First-principles data

MACE-MPA-0 (machine-learned potential) gives cubic Mn2W in #227 a bulk modulus K of 202 GPa.

PET-OMat-S (machine-learned potential) predicts that ScCuGe in P63/mmc has a bulk modulus K of 96 GPa.

MACE-MPA-0 (machine-learned potential) gives monoclinic Cu2AgIr in #10 a bulk modulus K of 161 GPa.

SevenNet-0 (machine-learned potential) gives orthorhombic Al2Os3Cr in #65 a bulk modulus K of 219 GPa.

HSE06 predicts that hexagonal CdTi4SiC2 in #187 (at the lattice parameters of Ti4InSiC2) has a bulk modulus K of 152 GPa.

GGA-PBEsol predicts that antifluorite lithium selenide has a bulk modulus K of 35 GPa.

SevenNet-l3i5 (machine-learned potential) predicts that cubic FeMn2Si in #216 has a bulk modulus K of 225 GPa.

GGA-PBEsol gives orthorhombic In2Mn3Si in #65 (remark: doubtful: the cells may differ in a second way, such as a distortion that only some of them made, so their differences needn't come from the stated change) a bulk modulus K of 105 GPa.

MACE-MPA-0 (machine-learned potential) gives tetragonal SnAuPd2 in #123 a bulk modulus K of 125 GPa.

PET-OMAD-S (machine-learned potential) predicts that CdMg4S2Se3 in Imm2 has a bulk modulus K of 51 GPa.

SevenNet-0 (machine-learned potential) gives hexagonal SnTa2 in #194 a bulk modulus K of 172 GPa.

GGA-PBEsol gives hexagonal LuRbTe2 in #194 a bulk modulus K of 31 GPa.